DFT results

Task: estimate the HSEsol, of the electrons alone, at long wavelengths result for orthorhombic Rb2Te2 (Pbam).
Answer: optical anisotropy Δn 0.544 and n 2.269